Simulation summary

* thermal AB-cycle ALD of NiSi (A = NiCl<sub>2</sub>, B = SiH<sub>2</sub>I<sub>2</sub>) on Ni/Si-terminated NiSi(111), doses: 10 Pa for 2 s then 100 Pa for 10 s, with 5 s purges: a mean-field microkinetic model on RPBE//rev-vdW-DF2 (worse than guessing on published processes) (remark: this model missed its lab check; growth from the precursor alone may be false; some by-products' volatility is assumed; no growth of NiSi; that may be false, as this functional puts deposition too far uphill; not yet steady) net areal density of Ni atoms added per cycle at 100 °C 0.00 atoms/nm², net areal density of Si atoms added per cycle at 100 °C 0.00 atoms/nm², net areal density of Ni atoms added per cycle at 200 °C 0.00 atoms/nm², net areal density of Si atoms added per cycle at 200 °C 0.00 atoms/nm², net areal density of Ni atoms added per cycle at 300 °C 0.032 atoms/nm², net areal density of Si atoms added per cycle at 300 °C 0.017 atoms/nm²
* thermal ALD of Ni2Si on Ni-terminated δ-Ni2Si(100) (axes b < a < c) from NiCp(NO), then SiHCl3, then H2, doses: 10 Pa for 2 s then 100 Pa for 10 s then 100 Pa for 10 s, with 5 s purges: a mean-field microkinetic model on r2SCAN+rVV10//rev-vdW-DF2 (worse than guessing on published processes) (remark: this model missed its lab check; the precursor already loosens a ligand as it lands; the model has no sink for the precursor's carbon, so any that stays limits growth; some by-products' volatility is assumed; self-limited growth, with solid SiO2 favoured) net areal density of Ni atoms added per cycle at 100 °C 0.47 atoms/nm², net areal density of Si atoms added per cycle at 100 °C 0.21 atoms/nm²
* thermal ALD of NiSi<sub>2</sub> on Si-terminated NiSi<sub>2</sub>(111) using Ni(CH<sub>2</sub>CHCH<sub>2</sub>)<sub>2</sub>, SiH<sub>4</sub> and H<sub>2</sub> in sequence, doses: 10 Pa for 2 s then 100 Pa for 10 s then 100 Pa for 10 s, with 5 s purges: a mean-field microkinetic model on rev-vdW-DF2 (worse than guessing on published processes) (remark: this model missed its lab check; growth from the precursor alone may be false; the model has no sink for the precursor's carbon, so any that stays limits growth; saturation is unsure, as dense layers rebuild the surface; self-limited growth, off the film's composition, with solid C favoured) net areal density of Ni atoms added per cycle at 200 °C 0.36 atoms/nm², net areal density of Si atoms added per cycle at 200 °C 0.12 atoms/nm²